- ordered Hf$_{0.5}$Zr$_{0.5}$SnS$_{4}$ [I$\bar{4}$m2, No. 119], (100) face, t$_{film}$ = 8.3 Å: DFT-HSE06 computed min. direct gap 1.481 eV
- copper indium sulfide [Pna2$_{1}$, No. 33]: HISS computed min. direct gap 1.862 eV; vs experiment: CuInS2 (chalcopyrite, I-42d): band gap 1.5 eV (298 K)
- RuCa$_{2}$H$_{6}$ [Fm$\bar{3}$m, No. 225], (111) face, t$_{film}$ = 4.1 Å: GW (G₀W₀@r2SCAN) (remark: doubtful) computed min. direct gap 4.399 eV
- ordered Hg$_{0.4}$Zn$_{0.6}$Se$_{0.2}$Te$_{0.8}$ [R3m, No. 160], (11$\bar{2}$0) face, t$_{film}$ = 6.5 Å: HISS computed min. direct gap 2.188 eV